Calculated properties

We ran rev-vdW-DF2 on r2SCAN+rVV10 geometries on one Cd atom on a free-standing pristine SnS2 monolayer with the octahedral 1T structure (remark: not checked against measurements; a lower state that displaces an atom of the sheet isn't counted) and found that its penetration barrier through the sheet from the most stable site is 1.92 eV.
When individual Re atom on a free-standing 1H-MoTe2 membrane with a single-atom Mo vacancy is calculated with r2SCAN+rVV10 (remark: not checked against measurements; leaving the opening costs more), the penetration barrier through the sheet from the most stable site is 6.34 eV.
We ran HSE06+rVV10 on r2SCAN+rVV10 geometries on isolated Hf atom on defective free-standing ML GaSe (one V_Se, upper face) (remark: not checked against measurements; the highest hop lies on one face, not in the crossing; assumes that the spin changes freely; leaving the opening costs more; a lower state that displaces an atom of the sheet isn't counted) and found that its penetration barrier through the sheet from the most stable site is 2.56 eV.